When Cu_2 on the α-cristobalite SiO2(101) surface, surface Cl concentration 4.9 nm⁻² (prior to any reaction with the substrate) is calculated with PBEsol (remark: the same calculation in r2SCAN+rVV10 missed its lab check), the energy of the heaped or upright form less the flat-lying form is 0.37 eV.

We ran PBEsol on Fe_6/ML-WSe2 (ML = monolayer) (prior to any reaction with the substrate) (remark: the same calculation in r2SCAN+rVV10 missed its lab check; a much lower form may have been missed) and found that its energy of the heaped or upright form less the flat-lying form is -2.20 eV.

When Au_2 adsorbed on a 2D h-BN monolayer (prior to any reaction with the substrate) is calculated with rev-vdW-DF2 (remark: the same calculation in r2SCAN+rVV10 missed its lab check), the energy of the heaped or upright form less the flat-lying form is -0.60 eV.

When Ir_4/ML-WS2 (ML = monolayer) (prior to any reaction with the substrate) is calculated with PBEsol (remark: the same calculation in r2SCAN+rVV10 missed its lab check), the energy of the heaped or upright form less the flat-lying form is -1.13 eV.

When a 4-atom Pd cluster on Ru(0001), with a quarter layer of O in hcp hollows (2×2) (unreacted with the surface) is calculated with PBEsol (remark: the same calculation in r2SCAN+rVV10 missed its lab check; a larger cell may hold a lower, longer shape; rests on an intact structure that is metastable against reacting with the surface), the energy of the heaped or upright form less the flat-lying form is 0.90 eV.

When 6-atom Ti nucleus on a Cu(111) substrate (prior to any reaction with the substrate) is calculated with r²SCAN+rVV10 (remark: this method missed its lab check; a larger cell may hold a lower, longer shape; its magnetic state differs between methods), the energy of the heaped or upright form less the flat-lying form is 0.13 eV.

When Fe_6 on clean TiN(100) (prior to any reaction with the substrate) is calculated with r²SCAN+rVV10 (remark: this method missed its lab check), the energy of the heaped or upright form less the flat-lying form is -0.22 eV.

When Fe_4/ML-MoS2 (ML = monolayer) (prior to any reaction with the substrate) is calculated with HSE06+D3(BJ)//r²SCAN+rVV10 (remark: the same calculation in r2SCAN+rVV10 missed its lab check; the flat form isn't level), the energy of the heaped or upright form less the flat-lying form is -0.24 eV.

We ran RPBE on Ti_4 on clean Ta-terminated θ-TaN(0001) (prior to any reaction with the substrate) (remark: the same calculation in r2SCAN+rVV10 missed its lab check) and found that its energy of the heaped or upright form less the flat-lying form is 2.21 eV.

We ran PBEsol on a 4-atom Au cluster on Si(111), with one CH3 on each top Si atom (unreacted with the surface) (remark: the same calculation in r2SCAN+rVV10 missed its lab check; may include a change of the surface itself; the flat form may be barely stable, or a saddle) and found that its energy of the heaped or upright form less the flat-lying form is -0.67 eV.

When a 6-atom W cluster on monolayer 1T-HfS2 (unreacted with the surface) is calculated with rev-vdW-DF2 (remark: the same calculation in r2SCAN+rVV10 missed its lab check; rests on an intact structure that is metastable against reacting with the surface; the flat form isn't level), the energy of the heaped or upright form less the flat-lying form is -2.86 eV.

When 6-atom W nucleus on a Rh(111) substrate (prior to any reaction with the substrate) is calculated with RPBE (remark: the same calculation in r2SCAN+rVV10 missed its lab check; a larger cell may hold a lower, longer shape), the energy of the heaped or upright form less the flat-lying form is 0.35 eV.

We ran r²SCAN+rVV10 on Co_3/ML-MoSe2 (ML = monolayer) (prior to any reaction with the substrate) (remark: this method missed its lab check; rests on an intact structure that is metastable against reacting with the surface; the flat form isn't level) and found that its energy of the heaped or upright form less the flat-lying form is -0.09 eV.

When a 2-atom W cluster on β-Si3N4(10-10) with 4.5 NH2 and 4.5 NH per nm² (unreacted with the surface) is calculated with rev-vdW-DF2 (remark: the same calculation in r2SCAN+rVV10 missed its lab check; may include a change of the surface itself), the energy of the heaped or upright form less the flat-lying form is -0.36 eV.

When a 2-atom Au cluster on the bare, p(2×2)-reconstructed Ge(100) surface with buckled dimers (prior to any reaction with the substrate) is calculated with HSE06+D3(BJ)//r²SCAN+rVV10 (remark: the same calculation in r2SCAN+rVV10 missed its lab check; may include a change of the surface itself), the energy of the heaped or upright form less the flat-lying form is 1.64 eV.

We ran r²SCAN+rVV10 on Rh_2 on clean ZrN(100) (prior to any reaction with the substrate) (remark: this method missed its lab check; the program warned about an electronic state) and found that its energy of the heaped or upright form less the flat-lying form is 2.36 eV.

When Al_4 on bare β-Mo2N-type tetragonal W2N(001) (prior to any reaction with the substrate) is calculated with PBEsol (remark: the same calculation in r2SCAN+rVV10 missed its lab check; the surface is metastable, as it has a lower form), the energy of the heaped or upright form less the flat-lying form is 1.58 eV.

When 4-atom Au nucleus on an Ir(111) substrate (prior to any reaction with the substrate) is calculated with r²SCAN+rVV10 (remark: this method missed its lab check; a larger cell may hold a lower, longer shape), the energy of the heaped or upright form less the flat-lying form is 0.35 eV.

When adsorbed Pt cluster of size n = 5 on Pt(111) (prior to any reaction with the substrate) is calculated with r²SCAN+rVV10 (remark: this method missed its lab check; the program warned about an electronic state), the energy of the heaped or upright form less the flat-lying form is 0.59 eV.

When a 2-atom Ir cluster on bare MgO(100) (unreacted with the surface) is calculated with rev-vdW-DF2 (remark: the same calculation in r2SCAN+rVV10 missed its lab check), the energy of the heaped or upright form less the flat-lying form is -0.14 eV.

We ran rev-vdW-DF2 on Al_6/Gr (prior to any reaction with the substrate) (remark: the same calculation in r2SCAN+rVV10 missed its lab check; the program warned about an electronic state) and found that its energy of the heaped or upright form less the flat-lying form is -0.45 eV.

We ran HSE06+D3(BJ)//r²SCAN+rVV10 on the Ru cluster of 4 atoms on the hydroxylated α-Al2O3(0001) surface, with 15.3 bridging OH per nm² (prior to any reaction with the substrate) (remark: the same calculation in r2SCAN+rVV10 missed its lab check; its magnetic state differs between methods; the flat form isn't level) and found that its energy of the heaped or upright form less the flat-lying form is 0.05 eV.

When Cu_4 on clean InP(110) (prior to any reaction with the substrate) is calculated with rev-vdW-DF2 (remark: the same calculation in r2SCAN+rVV10 missed its lab check; an atom lies within the surface; rests on an intact structure that is metastable against reacting with the surface), the energy of the heaped or upright form less the flat-lying form is -0.35 eV.